Calculated properties

Task: estimate the LDA result for trigonal Ba₅Hf₁₂N₁₈ [P3̄1m].
Answer: magnetic moment 0.00 μB per atom

Q: What does r2SCAN give for Mn3Ga2C [P4132]?
A: The magnetic moment is 0.00 μB per atom.

Q: What does r2SCAN+rVV10 give for triclinic Sn₁₂Ta₅Se₂₂ [P1] (remark: the magnetic order is undecided)?
A: The magnetic moment is 0.00 μB per atom.

Q: What does r2SCAN give for Hf6Sb2N [P21212]?
A: The magnetic moment is 0.00 μB per atom.

Q: What does r2SCAN give for tetragonal zirconium molybdate [P4/nnc]?
A: The magnetic moment is 0.00 μB per atom.

Q: What does r2SCAN give for Rb2BaTi2O6 [I4/mmm]?
A: The magnetic moment is 0.00 μB per atom.

Task: estimate the r2SCAN result for cubic TiFe₃Co₈Si₄ [Pm3̄m].
Answer: magnetic moment 1.25 μB per atom

Q: What does r2SCAN give for tetragonal MgTiPt₂ [I4/mmm]?
A: The magnetic moment is 0.00 μB per atom.

Q: What does r2SCAN give for trigonal MgZn₃BeSe₅ [P3m1]?
A: The magnetic moment is 0.00 μB per atom.

Task: estimate the r2SCAN result for rhombohedral MgHf₈N₈Cl₈ [R3̄].
Answer: magnetic moment 0.00 μB per atom

Q: What does HSE06+D3 give for rhombohedral Y₂Te₂S [R3̄m]?
A: The magnetic moment is 0.00 μB per atom.

Task: estimate the r2SCAN result for cubic Sr₄ZrGe₃O₁₂ [Im3̄m].
Answer: magnetic moment 0.00 μB per atom